1. (100)-oriented ordered Cd0.2Hg0.4Zn0.4Se surface [I-4m2], 6.3 Å film: HSE06 calculated energy band gap 1.9 eV
2. Mg2Pd4Pt2B [I4/mmm]: HSE06 calculated energy band gap 0.0 eV
3. (010)-oriented Co6Al5Ge surface [Cmmm], 12.0 Å film: PBEsol calculated energy band gap 0.0 eV
4. Ti2WGe2 [P4/mbm]: r2SCAN+SOC calculated energy band gap 0.0 eV
5. (010)-oriented AgInSeTe surface [Cc], 4.4 Å film: sX-LDA calculated energy band gap 2.2 eV
6. Ga2GeSe [I-42d]: M06-SX calculated energy band gap 1.4 eV
7. CuFeCoSnGe [Pmma]: HSE06 calculated energy band gap 0.0 eV
8. (100)-oriented MoCo3 surface [Pmmn], 4.0 Å film: optPBE-vdW calculated energy band gap 0.0 eV